Computed values

In<sub>5</sub>C<sub>3</sub> [P2] was studied in r2SCAN meta-GGA, where its cell volume per atom equals 20.9 Å³ per atom.
Within r2SCAN meta-GGA, Ta<sub>7</sub>Bi [P4/nmm] (no spin) is found to have a cell volume per atom of 19.8 Å³ per atom.